First-principles data

hydroxylated α-cristobalite SiO2(101) (single silanols, 4.9 OH/nm²), band of the Ru-N stretch of NH2 bonded to N and Ru (mixed with the skeletal bend at NH bonded to N and Ru; one mode per cell) at the reacting site after the step O-Ru(EtCp)* + N2H4 → O-Ru(NHNH2)* + EtCpH (earlier: Ru(EtCp)(dmpd) binds at O-H and loses dmpd as Hdmpd; dmpd = 2,4-dimethylpentadienyl), simulation cell of 1.6 nm² | r²SCAN+rVV10 (remark: not checked against measurements; the product may have lower forms; less sure, as it couples to atoms that were held) | IR intensity per cell with the field normal to the surface: 4.1 km/mol